Calculated properties

formula & symmetry & case & method & remark & result \\
\hline
WPd7 & I4/mmm & - & PBEsol & - & mean atomic volume 15 Å³/atom \\
NbCo6Cu5 & Cmmm & - & HISS & doubtful: it relaxed to a cell whose proportions differ from the given one's by over 8% & computed band gap 0.0 eV \\
HfZrMo4O16 & C2 & at 20 GPa & PBEsol & - & hole effective mass m_h* harmonically averaged over directions 2.640 m_e \\
SnPt2SSe5 & P3m1 & +2% biaxial strain in the (0001) plane & r2SCAN+D3(BJ) & - & unit cell dimension a 3.805 Å; c 16.11 Å; ρ_calc 7.693 g cm⁻³; average nearest-neighbor distance 2.569 Å; minimum first-shell distance around Sn 2.619 Å; largest Sn–ligand distance in the first coordination shell 2.704 Å \\